Pd5Te (Cmmm), (100) surface, 8.1 Å film
functional: hybrid DFT (HSE06)
electron work function: 4.88 eV

(0001)-oriented AgPt2Te3 surface (P-3m1), slab thickness = 15.5 Å
functional: MS-PBEl
electron work function: 4.53 eV

Ta2WMo8 (C2/m), (001) surface, 20.5 Å film
functional: hybrid DFT (HSE06)
electron work function: 3.63 eV

(010)-oriented Mo3W2V3 surface (Immm), slab thickness = 4.4 Å
functional: hybrid DFT (HSE06)
electron work function: 4.64 eV

(010)-oriented SnSi3C surface (Imm2), slab thickness = 5.6 Å
functional: DFT-PBEsol
electron work function: 4.45 eV

(010)-oriented Mg5CaSe6 surface (C2/m), slab thickness = 5.9 Å
functional: DFT-PBEsol
electron work function: 4.60 eV

(110)-oriented Ga5Co4Rh surface (P4/mmm), slab thickness = 4.1 Å
functional: HISS
remark: doubtful
electron work function: 4.60 eV

(101)-oriented Zn5Sc4Ca surface (P4/mmm), slab thickness = 6.6 Å
functional: DFT (r2SCAN)
electron work function: 3.43 eV

Pd2Te2SeS, boron substitutional on selenium (B_Se) in a sheet, 1 out of 4
functional: optPBE-vdW
remark: doubtful
electron work function: 6.25 eV

Pd5Au2Te (I4/mmm), (100) surface, 6.1 Å film
functional: hybrid DFT (HSE06)
electron work function: 4.88 eV

(110)-oriented Zn4Ca5Sr surface (P4/mmm), slab thickness = 7.8 Å
functional: DFT (r2SCAN)
electron work function: 2.91 eV

(001)-oriented In2Mg surface (C2/c), slab thickness = 20.6 Å
functional: DFT (r2SCAN)
electron work function: 3.92 eV

(001)-oriented AuBa2O4 surface (I4/mmm), slab thickness = 6.4 Å
functional: HSE12s
electron work function: 3.18 eV

(010)-oriented Ga2Ti3Hf surface (Pmc21), slab thickness = 8.3 Å
functional: r2SCAN+SOC
electron work function: 4.28 eV

(11-20)-oriented Al2PAs surface (R-3m), slab thickness = 5.4 Å
functional: DFT-PBEsol
electron work function: 4.63 eV

MgSc5N6 (C2/m), (010) surface, 14.2 Å film
functional: HISS
electron work function: 4.36 eV